Calculated properties

When Mn at the coincidence boundary between Ru (0001) and WC-prototype TaN (0001) terminated by N (most stable site, one solute atom per 1.01 nm², matched at 16:13 surface cells, rotated by 13.9°, TaN strained by 2.2% and 2.2%) is calculated with r2SCAN (remark: an idealized interface, with no sites tried inside the TaN), the d_min(Mn-N) at the Mn solute is 2.07 Å, the d_min(Mn-Ru) at the Mn solute is 2.68 Å, the Bader charge of the Mn solute is 1.00 e, the μ_Hirshfeld(Mn solute) is 3.68 Bohr magnetons and the Voronoi cell volume of the Mn solute is 12.7 Å^3.